Computed values

Within SCAN, Ba3SrTaNbS9 [P3m1] (remark: doubtful: it includes the strain energy of another functional's geometry) is found to have a formation energy per atom of -1.78 eV per atom.
Within PBEsol, SnPbTe2 [R-3m] is found to have a formation energy per atom of -0.33 eV per atom.